Crystal, Case, Method, Remark, Surface energy γ [J m-2]
wurtzite AlN(10-10) surface, 8.1-Å-thick slab, LAK, doubtful: it includes the strain energy of another functional's geometry, 2.29